Calculated properties

When interstitial O in amorphous Ga-Zn oxide (Ga:Zn = 5:1) (at a site where it rests at charge 0 as a peroxide ion, with O bonded to Ga at 1.94 Å, Ga at 2.27 Å, and O bonded to Ga at 1.92 Å, Zn at 2.25 Å, Ga at 2.32 Å, Fermi level at the conduction band minimum, against ½O2) is calculated with DD-PBE0 (remark: a learned potential made the glass; not checked against measurements, and a related check on crystals missed; a single hole may be bound too weakly; one site in one model), the formation energy at charge -1 is -1.08 eV.

We ran LDA on wurtzite AlN with Mg on 8.33% of the cation sites and Ti on 8.33% of the cation sites ((0001) film at -2% biaxial strain, one quasi-random Al40Mg4Ti4N48 cell) (remark: not checked against measurements) and found that its ε$_{11}$^S (static, ⊥ c) is 8.66 and its low-frequency dielectric constant for E ∥ c, clamped cell is 10.80.

When the electron-induced heterolytic cleavage CCl$_3$Br → CCl$_2$Br⁺ + Cl⁻ in the gas phase is calculated with ωB97M-V//ωB97X-D3(BJ) (remark: not checked against measurements), the reaction threshold energy from thermochemistry at 0 K is 7.25 eV.

When Cl on the S site ($\mathrm{Cl_{S}}$) in tungstenite (tungsten(IV) sulfide) [P6$_3$/mmc] (with the pure elements as reservoirs) is calculated with HSE (remark: not checked against measurements), the defect formation energy at mid-gap is 1.55 eV, the most stable charge state with the Fermi level at midgap is 1 e, the defect formation energy ΔH$_D$,q (q = +1, E$_F$ = E$_V$) is 0.76 eV, the defect formation energy ΔH$_D$,q (q = 0, E$_F$ = E$_V$) is 1.81 eV and the defect formation energy ΔH$_D$,q (q = -1, E$_F$ = E$_V$) is 3.38 eV.

When an In atom (bonded to 5 O; 3.82 Å from the defect) at an O vacancy (charge +2; the missing O was bonded to 3 Ga; nearest metals Ga at 1.7 Å, Ga at 2.1 Å, Ga at 2.2 Å, Ga at 2.4 Å and Ga at 3.2 Å) in amorphous indium-gallium oxide (1:5 In:Ga) is calculated with HSE06 on r2SCAN geometries (remark: such values missed their lab check, which had only other elements; a learned potential made the glass), the ¹¹⁵In C_Q is -302 MHz.

We ran r2SCAN+rVV10 on the 180° wall between polar domains on the (11$\bar{2}$0) plane of wurtzite Al$_{0.167}$Sc$_{0.417}$Ga$_{0.417}$N (the armchair inversion boundary, one random arrangement of 240 sites) and found that its cell length a (monodomain) is 3.328 Å and its unit-cell parameter c in the single-domain state is 5.114 Å.

We ran RPBE//r2SCAN+rVV10 on diethyl sulfide adsorbed on bare Mo(110) (1.12 nm² cell) (remark: not checked against measurements) and found that its adsorption energy for molecular (undissociated) adsorption, negative if favourable is -0.97 eV.

When an O atom (bonded to 1 In and 3 Ga; to 1 In and 2 Ga without the defect; 3.99 Å from the defect) at an O vacancy (charge +2; the missing O was bonded to 3 Ga; nearest metals Ga at 2.5 Å, Ga at 2.7 Å, Ga at 3.3 Å, Zn at 3.3 Å and Zn at 3.4 Å) in amorphous indium gallium zinc oxide with an atomic ratio of In:Ga:Zn = 1:2:1 is calculated with HSE06 on r2SCAN geometries (remark: such values missed their lab check; a learned potential made the glass; includes a lasting rearrangement of the glass), the ¹⁷O C_Q is -3.50 MHz.